Computed values

Ba2ZrPbO6 (Fm-3m), -1% uniaxial strain along [111] by r²SCAN → calculated E_gap 2.8 eV
RhPtZnGa (Pmmm) by HSE06 → calculated E_gap 0.0 eV
akimotoite (MgSiO3) (R-3), +4.5% uniaxial strain along [0001], other dimensions held by HSE06 → calculated E_gap 7.5 eV; vs experiment: unstrained MgSiO3 (enstatite, Pbca): band gap 8.8 eV (300 K, normal-incidence specular reflectance)
monoclinic Zr2TaNbO8F2 (P2, No. 3), +2.25% biaxial strain in (001), no Poisson relaxation by PBEsol → calculated E_gap 3.2 eV
monoclinic Cu2CdSnS2Se2 (C2, No. 5), +0.75% isotropic strain within the (001) plane by M06-2X → calculated E_gap 3.6 eV
rhombohedral Mg6ZnSe3Te4 (R3m, No. 160) by r2SCAN-L → calculated E_gap 2.1 eV
rhombohedral Mg2HgZn2O5 (R3m, No. 160) by r2SCAN+D3(BJ) → calculated E_gap 0.3 eV
orthorhombic NbVMo4 (Cmmm, No. 65) by HSE06 → calculated E_gap 0.0 eV